{"compound": "single Re atom on freestanding 1H-MoS2 monolayer with an S divacancy formed by removing the top and bottom S atoms of one column", "method": "r2SCAN+rVV10", "remark": "not checked against measurements; leaving the opening costs more", "permeation barrier across the sheet, referenced to the landing site [eV]": 2.30}
{"compound": "c-boron nitride", "system": "hydrogen interstitial, q = +1", "method": "DFT (r2SCAN)", "remark": "such values missed their lab check, which had only other elements", "initial-state B 1s core-level binding energy shift relative to the pristine crystal for an atom 1.4 Å from the defect center [eV]": 1.88, "initial-state B 1s core-level binding-energy shift relative to the perfect crystal, averaged over 2 atoms 1.9 Å from the defect center [eV]": 0.72, "initial-state B 1s core-level binding-energy shift relative to the perfect crystal, averaged over 3 atoms 2.3 Å from the defect center [eV]": 0.86, "initial-state B 1s core-level binding energy shift relative to the pristine crystal for an atom 2.7 Å from the defect center [eV]": 0.83, "initial-state B 1s core-level binding energy shift relative to the pristine crystal for an atom 3.2 Å from the defect center [eV]": 0.90}